The [1-210] step (for a miscut toward (10-10)) on the (10-11) surface of Co (cobalt metal) (space group #194) (monolayer-high step on the unreconstructed (40-43) vicinal surface, 17.0 Å wide terraces with closely spaced top two planes, edge termination second lowest in PBEsol energy, with 6-fold coordinated Co as its least coordinated atom) was studied in RPBE on rescaled PBEsol geometries (remark: the same calculation in r2SCAN+rVV10 missed its lab check; depends on the convention for the terraces' area, here their perpendicular projection), where its step formation energy per period equals 385 meV and its step formation energy per length equals 153.2 meV/Å.
Within r2SCAN+rVV10 on rescaled PBEsol geometries, the step edge parallel to [001] between (110) terraces of Rh (metallic rhodium) (space group #225) (obtained from the unreconstructed stepped (210) surface with single-layer steps and 4.0 Å terraces) (remark: this method missed its lab check; run without spin, though a magnetic state lies lower) is found to have a step formation energy per period of 315 meV and a step formation energy per length of 83.1 meV/Å.
The step edge parallel to [1-10] between (110) terraces of Cu (copper) (space group #225) (obtained from the unreconstructed stepped (5 5 -1) surface with single-layer steps and 8.9 Å terraces) was studied in DFT-PBEsol (remark: the same calculation in r2SCAN+rVV10 missed its lab check), where its step formation energy per period equals 8 meV and its step formation energy per length equals 3.1 meV/Å.
The step edge parallel to [010] between (100) terraces of Pt (platinum) (space group #225) (obtained from the unreconstructed stepped (301) surface with single-layer steps and 5.9 Å terraces) was studied in r2SCAN+rVV10 on rescaled PBEsol geometries (remark: this method missed its lab check), where its step formation energy per period equals 270 meV and its step formation energy per length equals 68.6 meV/Å.